When Mo2VN2 (I4/mmm) is calculated with DFT (PBE), the volume is 11 Å³ per atom.
When Co2Ta3B3Te (C2/m) (wavelength: 633, thickness: 10) is calculated with r²SCAN+rVV10, for the best-conducting or the mean polarisation (remark: above a zero of ε1 at 0.76 eV that is too damped to count), the energy of the lowest plasmon for the best-conducting or the mean polarisation is 22.47 eV.
We ran r²SCAN+rVV10 on Fe2NiS6 (Pnnm) and found that its largest atomic moment is 1.21 μB, its magnetisation is 0.00 T and its lead of parallel spins over the best other order is -27.9 meV per magnetic atom.
When NiK2Br6 (Fm-3m) is calculated with r²SCAN+rVV10, the largest atomic moment is 1.59 μB and the magnetisation is 0.18 T.
Experimentally, Tl2Cu3FeSe4 (bukovite, I4/mmm) has a density of 7.4 g/cm³ (calculated from X-ray cell). When Tl2Cu3FeSe4 (P42/mcm) is calculated with r²SCAN+rVV10, the density is 7.60 g/cm³, the energy above competing phases is -29 meV/atom and the cohesive energy is 3.65 eV/atom.
We ran r²SCAN+rVV10 on Cs2AgSbCl6 double perovskite (Fm-3m) and found that its density is 3.93 g/cm³, its energy above competing phases is -14 meV/atom and its cohesive energy is 3.13 eV/atom.
We ran r²SCAN+rVV10 on Hf2CN4 (C2/m) and found that its volume is 15 Å³ per atom.
When RbCoSe2O8 (P-3) is calculated with r²SCAN+U, the volume is 15 Å³ per atom.
We ran r2SCAN meta-GGA on ScF3 (scandium fluoride) (Pnma) and found that its net magnetic moment is 0.0 μB per atom.
We ran r²SCAN+rVV10 on MnBiO2F2 (C2/c) (remark: the magnetic order is undecided) and found that its largest atomic moment is 3.24 μB, its magnetisation is 0.00 T and its lead of parallel spins over the best other order is 0.0 meV per magnetic atom.
Experimentally, Cu0.5Fe2.5O4 (alloy, spinel, Fd-3m) has a saturation moment per atom of 0.723 μB (polycrystal, quenched from 1150 °C). We ran r2SCAN meta-GGA on Fe5CuO8 (F-43m) and found that its largest atomic moment is 3.81 μB, its magnetisation is 1.18 T, its size of the spin polarisation at Fermi level is 100 % and its lead of parallel spins over the best other order is -155 meV per magnetic atom.
When PdTl2F6 (Fm-3m) is calculated with HSE06 hybrid DFT, the calculated least direct gap is 3.07 eV.
When LuCaCsF6 (F-43m) is calculated with r2SCAN meta-GGA, the net magnetic moment is 0.0 μB per atom.
When Fe2YSi2 (I4/mmm) is calculated with r2SCAN meta-GGA, the volume is 16 Å³ per atom.
We ran r2SCAN meta-GGA on Rh4NaCsAs4 (P4/mmm) and found that its volume is 22 Å³ per atom.
We ran HSEsol on RuLa4BrCl3 (P-1) and found that its net magnetic moment is 0.0 μB per atom.
We ran r2SCAN meta-GGA on ScW4B5 (Cmcm) and found that its bulk modulus is 307 GPa.
We ran r²SCAN+rVV10 on Sn2OICl (Cmme) and found that its density is 5.53 g/cm³, its energy above competing phases is 76 meV/atom and its cohesive energy is 3.55 eV/atom.
When ThGe2O6 (P-31m) is calculated with HSE06 hybrid DFT, the calculated least direct gap is 6.48 eV.
We ran r2SCAN meta-GGA on V2SrH6 (Fd-3m) and found that its calculated least direct gap is 0.87 eV.
When Ag2Cu2O3 (I41/amd) is calculated with DFT (PBE), the largest atomic moment is 0.42 μB, the magnetisation is 0.00 T and the lead of parallel spins over the best other order is -20 meV per magnetic atom.
When Al3BN4 (I-42m) is calculated with GW (G₀W₀@r²SCAN), the calculated band gap is 5.0 eV.
We ran r²SCAN+rVV10 on Cr4CN2Cl2 (P-3m1) and found that its density is 4.91 g/cm³, its energy above competing phases is 89 meV/atom and its cohesive energy is 4.69 eV/atom.
When Cs2NaGaI6 (Fm-3m) is calculated with r²SCAN+rVV10, the net magnetic moment is 0.0 μB per atom.